Formula  Symmetry  System  Theory  Remark  Result
NbGaF<sub>6</sub>  P312  Ta<sub>Nb</sub>, 1 of 6 replaced  HSE06  -  substitution energy -0.84 eV
RuSn  Pm-3m  neutral v<sub>Sn</sub>, calculated in a cell of 32 atoms  PBEsol  doubtful  net spin magnetisation per cell 0.229 Bohr magnetons; largest local magnetic moment (spin contribution) 0.015 Bohr magnetons
K<sub>2</sub>Pb<sub>2</sub>O<sub>3</sub>  I2<sub>1</sub>3  Ga<sub>Pb</sub>, 1 of 8 replaced  HSE06  doubtful: it includes the strain energy of another functional's geometry  substitution energy -0.16 eV
MgMoSe<sub>4</sub>  P2/c  -  AM05  -  electronic DOS in a window of about ±0.4 eV centered on the Fermi energy 0.469 states/eV per atom
BaAu<sub>3</sub>Ga<sub>2</sub>  P6/mmm  Pt<sub>Au</sub>, 1 of 18 replaced  PET-OMAD-S (machine-learned potential)  -  substitution energy -0.51 eV
SnTe  Pnma  nanosheet, 1 monolayer  PET-MAD-S 1.6 (machine-learned potential)  doubtful: it includes the strain energy of another functional's geometry  formation energy -0.19 eV/atom
Sr2SbNO3  Cmcm  -  MACE-MPA-0 (machine-learned potential)  -  formation energy -1.90 eV/atom
ZrIr<sub>2</sub>In  I4/mmm  -  PET-MAD-S 1.6 (machine-learned potential)  -  bulk modulus B<sub>0</sub> 197 GPa
Mo3Ru5  P-6m2  (11-20) surface, 5.5 Å film  PBEsol  -  work function φ 4.49 eV
Ba<sub>2</sub>IrCu  R3m  neutral v<sub>Ir</sub>, calculated in a cell of 28 atoms  TASK  -  electronic DOS in a window of about ±0.4 eV centered on the Fermi energy 0.531 states/eV per atom
InGa<sub>5</sub>AlSb<sub>7</sub>  Cm  long dopant–dopant distance  CAM-B3LYP+SOC  doubtful: it includes the strain energy of another functional's geometry  binding energy E<sub>b</sub> of the defect pair (negative for attraction) -0.021 eV
Ca<sub>3</sub>La<sub>2</sub>  R-3m  -  r²SCAN  -  formation energy 0.02 eV/atom
(110) TiMnCoGe surface  F-43m  8.1 Å slab  r²SCAN  doubtful  work function φ 4.47 eV
Pd<sub>5</sub>Al<sub>3</sub>  Pbam  -  HSE06  -  electronic DOS in a window of about ±0.4 eV centered on the Fermi energy 0.260 states/eV per atom
SrMg<sub>6</sub>Zn<sub>4</sub>  P-6m2  neutral v<sub>Mg</sub> (11-fold site), calculated in a cell of 33 atoms  r2SCAN+D3(BJ)-ATM  -  electronic DOS in a window of about ±0.4 eV centered on the Fermi energy 0.383 states/eV per atom
MgAlGaSnAs<sub>4</sub>  I-4  -  SevenNet-l3i5+D3(BJ) (machine-learned potential)  -  transverse wave speed c<sub>T</sub> in a polycrystalline solid 2.045 km s⁻¹; Debye temperature (elastic) 233.8 K
(10-11) Fe<sub>6</sub>Ga surface  R-3m  10.2 Å slab  r²SCAN  -  work function φ 3.85 eV
Sn2Ge5  P-1  neutral Sn vacancy (next to 3 Ge and 1 Sn), 28-atom cell  r²SCAN  -  average nearest-neighbor outward relaxation at the defect site -0.555 Å; max. displacement of host atoms 1.353 Å
(010) ordered Mg<sub>0.5</sub>Cd<sub>0.5</sub>Se<sub>0.5</sub>Te<sub>0.5</sub> surface  Cc  13.2 Å slab  LDA  -  electron affinity (EA) 4.18 eV
(001) Au<sub>8</sub>Sn surface  I4/mmm  4.1 Å slab  LDA  -  electronic DOS in a window of about ±0.2 eV centered on the Fermi energy 0.399 states/eV per atom
HfTiSi  P31m  Sc<sub>Ti</sub>, 1 of 9 replaced  r²SCAN  -  electronic DOS in a window of about ±0.4 eV centered on the Fermi energy 0.637 states/eV per atom
Mo<sub>2</sub>PtPd<sub>6</sub>  C2/m  -  EAM (force field)  without LO-TO splitting  highest optical phonon frequency at Γ 191 cm^-1
(100) VMoRu surface  P4/nmm  7.5 Å slab  HSE06  -  electronic DOS in a window of about ±0.2 eV centered on the Fermi energy 0.624 states/eV per atom
InGa<sub>5</sub>Te<sub>4</sub>S<sub>2</sub>  Cm  I<sub>Te</sub> (site 3 of 4), 8.33% I doping  PBEsol+D3  -  theoretical maximum gap around the Fermi energy 0.813 eV; theoretical energy separation between the highest filled and lowest empty states 0.000 eV
(110) Mo<sub>4</sub>Cr<sub>5</sub> surface  I4/mmm  12.6 Å slab  HSE06  -  theoretical band gap E<sub>g</sub> 0.00 eV
Zn<sub>3</sub>Ga<sub>2</sub>Se<sub>6</sub>  R3  neutral v<sub>Ga</sub> (site 1 of 2), calculated in a cell of 44 atoms  PBEsol  doubtful: the moment doesn't fit the electron count, so bands are partly filled on this k-mesh  net spin magnetisation per cell 2.204 Bohr magnetons; largest local magnetic moment (spin contribution) 0.277 Bohr magnetons
In<sub>3</sub>Ga<sub>4</sub>P<sub>4</sub>As<sub>3</sub>  R3m  neutral v<sub>Ga</sub> (next to 1 As and 3 P), calculated in a cell of 42 atoms  PBEsol  doubtful: the moment doesn't fit the electron count, so bands are partly filled on this k-mesh  net spin magnetisation per cell 0.556 Bohr magnetons; largest local magnetic moment (spin contribution) 0.102 Bohr magnetons
ordered Cd<sub>0.25</sub>Hg<sub>0.75</sub>Se  Pmn2<sub>1</sub>  -  r²SCAN  -  mean atomic volume 29.5 Å^3/atom
YbOs2  P63/mmc  neutral Os vacancy (6-fold site), 36-atom cell, Yb-rich  r²SCAN  -  defect formation energy 2.45 eV
TiAl<sub>3</sub>  I4/mmm  -  PBEsol  -  lattice parameter a 3.845 Å; c-axis length 33.57 Å
RuNi<sub>4</sub>  I4/m  neutral C<sub>i</sub>, supercell size: 30 atoms, chemical potential limit: Ru-rich  OFR2  doubtful: it includes the strain energy of another functional's geometry  defect formation energy 0.69 eV
Hf<sub>3</sub>Sc<sub>3</sub>Ru<sub>4</sub>Ga<sub>2</sub>  I4/mmm  -  TM  -  formation energy -0.69 eV/atom